DFT (r2SCAN) predicts that germanium on the aluminum site (GeAl) in Y3AlN (Pm-3m, #221) (substitution level 1/7) has a density of states within about 0.4 eV of the Fermi level of 0.399 states/eV per atom.